formula & system & method & remark & result \\
\hline
c-indium oxide & substitutional bismuth on the indium site (BiIn), In site type: 6 × O at mean 2.19 Å, spin polarization 0 μB at q = +2 and 1 μB at q = +1, metastable minimum used for q = +2 & hybrid DFT (HSE06) & such values missed their lab check & ΔE$_{rel}$ at q = +2, initial geometry q = +1 0.97 eV; Huang–Rhys factor in charge state +2, starting from the geometry of charge state +1 17; ħω_eff, charge state q = +2, along the +2/+1 configuration coordinate 53 meV; ħω_eff, charge state q = +1, along the +2/+1 configuration coordinate 49 meV \\
beta-gallium oxide & titanium–oxygen complex (Ti$_{Ga}$–O$_{i}$), charge state +1, 6-fold coordinated Ga site and 3-fold coordinated O site, C1 symmetry & PBEsol at r²SCAN's lattice & - & bond length r(O–O) in the defect center 1.495 Å \\